DFT results

[r2SCAN+rVV10] orthorhombic YCu₃I₆ (Pmn2₁): density = 5.34 g/cm^3, energy relative to competing phases = 28 meV per atom, cohesion energy = 3.28 eV/atom
[G0W0@r2SCAN (with r2SCAN's spin-orbit coupling added)] trigonal CdZn₄S₅ (P3m1): theoretical smallest direct gap from G0W0 with spin-orbit coupling = 2.83 eV, theoretical minimum direct gap minus fundamental gap from G0W0 with spin-orbit coupling = 0.00 eV
[hybrid DFT (HSE06)] famatinite Cu₃SbS₄: total magnetic moment per atom = 0.00 μ_B/atom
[derived from a search for surface states (r2SCAN+rVV10)] Cd2ZnTe3 (Cc) (remark: may differ on a face or cut of like energy): bulk bandgap retention at the surface with a semilocal functional = 100 %
[r2SCAN+rVV10] rhombohedral AlGeTe (R3̄m): total magnetic moment per atom = 0.00 μ_B/atom
[DFT (r2SCAN)] monoclinic Cu₃TiO₄ (C2/m): formation energy = -1.60 eV/atom
[DFT (PBEsol)] tetragonal Ba₂Sc₄Os₂SnGe (P4/nmm): formation energy = -0.59 eV/atom
[DFT (r2SCAN)] orthorhombic LaNi₂Ir₃ (Amm2): density = 14.20 g/cm^3, energy relative to competing phases = 89 meV per atom, cohesion energy = 6.13 eV/atom, electronic density of states at the Fermi level N(E_F) = 1.01 per eV per atom
[DFT (r2SCAN)] In2GaN3 (Cc): K_0 = 156 GPa
[DD-RSH-CAM with spin-orbit coupling] hexagonal Bi₂Ge₃O₉ (P6₃/m): theoretical energy by which the lowest direct gap exceeds the band gap with the DD-RSH-CAM functional = 0.00 eV
[r2SCAN+rVV10] Na2YBiTe4 (P2/m): formation energy = -1.10 eV/atom
[r2SCAN+rVV10] hexagonal CsNb₃Sn₅ (P6/mmm): V/N = 25.3 Å³/atom
[hybrid DFT (HSE06)] monoclinic BeGaSiN₃ (P2₁): theoretical lowest direct bandgap = 5.77 eV, theoretical band gap including spin-orbit coupling = 5.77 eV, density = 4.46 g/cm^3, energy relative to competing phases = 31 meV per atom
[r2SCAN+D4] rhombohedral Li₉B₁₀C₁₀ (R3̄m): energy barrier for interlayer sliding = 1.91 meV/Å^2, interlayer slip barrier (harder-to-shear interface if there are two) = 1.91 meV/Å^2
[DFT (r2SCAN)] tetragonal Ba₃PbSn₄O₁₂ (P4mm): shallow-donor binding energy in the hydrogenic effective-mass approximation = 4.4 meV, donor Bohr radius = 54.8 Å, ε_static (point-charge screening) = 30.5
[DFT (r2SCAN)] orthorhombic MnNi₂₃Sn₈ (Amm2): total magnetic moment per atom = 0.14 μ_B/atom
[DFT (r2SCAN)] Zn27Se26 (Imm2), no spin: V/N = 22.9 Å³/atom
[hybrid DFT (HSE06)] orthorhombic RbMoSbO₆ (Ima2): theoretical lowest direct bandgap = 3.95 eV, theoretical band gap including spin-orbit coupling = 3.90 eV
[r2SCAN+rVV10] triclinic Sr₉Bi₂Te₆ (P1̄), (010) face: VBM depth below vacuum = 4.44 eV
[DFT (r2SCAN)] tetragonal Lu₃Y₄Pd₄ (I4/mmm) (remark: the magnetic order is undecided): maximum local magnetic moment = 0.25 μB, spontaneous magnetization = 0.00 T, abs(P(E_F)) = 0.00 %, energy by which FM order is favored over the best competing order = -2 meV per magnetic atom
[DFT (r2SCAN)] orthorhombic potassium dihydrogen vanadate (KVO₂(OH)₂) (P2₁2₁2₁): V/N = 13.4 Å³/atom
[DFT (r2SCAN)] orthorhombic NaGeB₃O₇ (Pna2₁): V/N = 11.9 Å³/atom
[DFT (r2SCAN)] trigonal Ho₂ScHfRe₆Os₂ (P3m1), (0001) face: specific surface energy = 2.39 J/m2
[r2SCAN+rVV10] rhombohedral Li₂CdAs₄O₁₂ (R3̄): total magnetic moment per atom = 0.00 μ_B/atom